Simulation summary

Within PBEsol on HSE06 geometries, Ti on Ga's site next to interstitial O in β-Ga2O3 (space group C2/m) (charge 0, spin 1/2, on the Ga site with 6 O at a mean 2.00 Å, about C1 symmetry) (remark: this charge is never the stable one) is found to have a net unpaired spin on all gallium atoms combined of -0.01 electrons, a net unpaired spin on all oxygen atoms combined of 1.02 electrons and a net unpaired spin on all titanium atoms combined of -0.01 electrons.